CuPdHfSi₂ (No. 119) was studied in optB88-vdW, where its density of states within about 0.2 eV of the Fermi energy equals 0.271 states/eV per atom.
CsO₃Cl (No. 11) was studied in HSE06 hybrid DFT, where its crystallographic density D_x equals 3.071 g/cm^3, its ⟨d_NN⟩ equals 1.814 Å, its unit cell dimension a equals 5.227 Å, its lattice parameter b equals 6.075 Å, its c equals 7.814 Å and its lattice parameter β (conventional cell) equals 109.4 °. Measurements on CsO3Cl (R3m) find a density of 3.57 g/cm³.
Within PET-OMAD-S (machine-learned potential), AlGa₄InN₆ (No. 156) is found to have a ΔE_f of -0.61 eV per atom.
Within evGW0@PBEsol, Cd₅MgS₂Te₄ (No. 156) (at 6 GPa) is found to have a calculated E_g^dir of 1.009 eV.
Within HSE06 hybrid DFT, half-Heusler SnIrTa is found to have a volume of 19.6 Å³/atom.
Ta4AuC2S (P-6m2) was studied in MACE-MPA-0 (machine-learned potential) (remark: doubtful: it relaxed to a cell whose proportions differ from the given one's by over 8%), where its C44 equals 43.26 GPa, its Voigt-Reuss-Hill Poisson ratio ν_VRH equals 0.341, its polycrystalline longitudinal sound velocity equals 4.441 km/s, its transverse elastic wave velocity in the polycrystal equals 2.179 km/s and its elastic-constant Debye temperature T_D equals 299.7 K.
Within GLLB-SC, hexagonal CdSe is found to have a calculated energy band gap of 1.46 eV. As measured, CdSe (P63mc) has a band gap of 1.74 eV (hexagonal).
Within SevenNet-l3i5 (machine-learned potential), Sn₃Ir₃Ru₃InMg₂ (No. 44) is found to have a transverse elastic wave velocity in the polycrystal of 1.492 km/s and an elastic-constant Debye temperature T_D of 198.1 K.
Cs2KRbPt2C4 (Cm) (-3% biaxial strain in the (010) plane) was studied in HSE06 hybrid DFT, where its longest center-to-vertex distance in the Rb coordination polyhedron equals 3.914 Å and its lattice strain Δd/d_0 of the (010) planes equals 2.386 %.
Within HSE06 hybrid DFT, Sn₂Pb₂CdTe₅ (No. 44) is found to have a volume of 32.3 Å³/atom.
Within r2SCAN meta-GGA, Ag₂Ca₃ (No. 164) is found to have a volume of 29.8 Å³/atom.
SnGeSi₄ (No. 156) was studied in GGA-PBEsol, where its lowest Γ-point phonon frequency excluding acoustic modes (imaginary reported as negative) equals 56.53 1/cm, its isotropic average of the lattice thermal conductivity tensor at room temperature equals 39.43 W m⁻¹ K⁻¹, its in-plane (⊥ c) lattice thermal conductivity at room temperature equals 44.83 W m⁻¹ K⁻¹, its c-axis phonon thermal conductivity κ_ph at room temperature equals 28.64 W m⁻¹ K⁻¹ and its isotopically pure lattice thermal conductivity κ_pure at room temperature, averaged over x, y and z equals 45.50 W m⁻¹ K⁻¹.
Within SG4, BaHOCl (No. 186) (same cell size and shape as BaHOBr) is found to have a lowest Γ-point phonon frequency excluding acoustic modes (imaginary reported as negative) of 20.72 1/cm, an average high-frequency dielectric constant of 2.719, a zero-frequency electronic refractive index (directional average) of 1.649 and a refractive index difference n_e − n_o of -0.034.
Within GW (G₀W₀@HSE06), Al₂GaP₂As (No. 156) (at 1.5 GPa) is found to have a calculated energy band gap of 2.23 eV.
Within r2SCAN meta-GGA, CoRbSe₂ (No. 119) (remark: without LO-TO splitting) is found to have a highest-frequency Γ mode without LO–TO splitting of 301 1/cm.
Within DFT-LDA, CdSbBr (P21/m) (remark: doubtful: this method may have relaxed the cell to another structure than the given one) is found to have a volume of 29.2 Å³/atom.